{"formula": "theta-aluminum(III) oxide", "case": "Vac_Al-N_O complex, charge +3, spin 1/2, on the Al site with 4 O at a mean 1.77 Å and the O site with 3 Al at a mean 1.83 Å, about Cs symmetry, nucleus: O with 1 N at 1.34 Å and 3 Al at 2.15 to 2.17 Å, 1.34 Å from the atom with the most spin", "xc": "r2SCAN on HSE06 geometries", "quadrupole coupling eQVzz/h of ¹⁷O [MHz]": -14.7, "net spin on the atom (in its Voronoi cell) [electrons]": 0.130}
{"formula": "hafnium(IV) oxide", "sg": "Pca21", "case": "Vac_O-Mg_Hf complex, charge -1, spin 1/2, on the O site with 3 Hf at a mean 2.10 Å, about C1 symmetry, nucleus: O with 4 Hf at 2.06 to 2.25 Å, 5.46 Å from the atom with the most spin", "xc": "r2SCAN on HSE06 geometries", "remark": "the electron may be partly the host's own", "quadrupole coupling eQVzz/h of ¹⁷O [MHz]": -1.18, "net spin on the atom (in its Voronoi cell) [electrons]": 0.012}
{"formula": "m-zirconium(IV) oxide", "case": "In_Zr, charge +1, spin 1, about C1 symmetry, nucleus: O with 3 Zr at 2.04 to 2.22 Å, 2.84 Å from the atom with the most spin", "xc": "r2SCAN on HSE06 geometries", "remark": "a lower, rearranged state exists", "quadrupole coupling eQVzz/h of ¹⁷O [MHz]": -1.32, "net spin on the atom (in its Voronoi cell) [electrons]": 0.047}